Simulation summary

LaRu<sub>2</sub>GeSi (space group #107)
functional: DFT (PBEsol)
phonon-limited electrical resistivity at room temperature in the lowest-resistivity direction: 9.37 μΩ cm
ρ<sub>max</sub>/ρ<sub>min</sub> over crystal directions: 2.82
phonon-limited electrical resistivity at 77 K from the Ziman formula: 2.59 μΩ cm
phonon-limited temperature coefficient of resistivity α (300 K): 0.37 % per K
Drude transport lifetime τ<sub>tr</sub> at room temperature: 16.9 fs
unscreened plasma energy ħω_p calculated with the PBEsol functional: 4.20 eV

KCaRhH<sub>6</sub> (space group #216)
functional: DFT-LDA
magnetization M: 0.00 μB per atom

YNiSi (space group #187)
functional: r2SCAN meta-GGA
E<sub>form</sub>: -0.81 eV/atom

Rb<sub>2</sub>BiS<sub>2</sub>F (space group #164)
functional: r2SCAN+rVV10
density ρ: 4.89 g/cm^3
energy above the lowest-energy combination of other phases: 4 meV atom⁻¹
E<sub>coh</sub>: 3.47 eV/atom

Li4CdB4 (space group P-3m1)
functional: anisotropic Eliashberg theory in r2SCAN
anisotropic Migdal–Eliashberg critical temperature T<sub>c</sub> calculated with r²SCAN: 22.1 K

LaAuGeH (space group #164)
functional: r2SCAN meta-GGA
E<sub>form</sub>: -0.73 eV/atom

KHg<sub>2</sub>ScO<sub>4</sub> (space group #12)
functional: HSE06 hybrid DFT
theoretical minimum direct band gap: 3.49 eV

AlNaRb2Cl6 (space group Fm-3m)
functional: r2SCAN+rVV10
mean atomic volume: 25.1 Å3/atom